First-principles data

derived from HSE06, and from the study of self-trapping (r²SCAN, with the carrier's self-interaction removed), with any spin-orbit correction run on Rb13K4CuC18O18N18 [C2, no. 5] finished: theoretical band gap, with any spin-orbit shift, less the depth of the self-trapped hole's level = 1.59 eV
derived from HSE06, and from the study of self-trapping (r²SCAN, with the carrier's self-interaction removed), with any spin-orbit correction run on magnesium tin oxide (Mg2Sn3O8) [P63mc, no. 186] finished: theoretical band gap, with any spin-orbit shift, less the depth of the self-trapped hole's level = 2.00 eV